Calculated properties

Q: What does optB88-vdW//rev-vdW-DF2 give for SiH2I2* scission to SiHI2* + H* over Ni-terminated δ-phase Ni2Si (100) (lattice axes b < a < c) carrying 2.9 preadsorbed CH2CHCH2 per nm² (1.05 nm² of surface per periodic cell) (remark: the same calculation in rev-vdW-DF2 missed its lab check on clean surfaces' barriers; the layer rearranges into a higher form than its reference, and a lower one may exist)?
A: The transition-state energy relative to the separately adsorbed products is 0.37 eV, the saddle-point energy with respect to the gaseous reactant is -1.32 eV and the transition-state energy relative to that on the clean surface, both referenced to the gas phase is 0.96 eV.

Task: estimate the optB88-vdW//rev-vdW-DF2 result for the cleavage of SiH2Cl2* into SiHCl2* and H* on the (100) face of Co/Si-terminated CoSi predosed with 1.3 iPr-amd per square nanometre (1.56 nm² cell, iPr-amd: N,N'-diisopropylacetamidinate) (remark: the same calculation in rev-vdW-DF2 missed its lab check on clean surfaces' barriers).
Answer: transition-state energy relative to the separately adsorbed products 0.35 eV and saddle-point energy with respect to the gaseous reactant -1.50 eV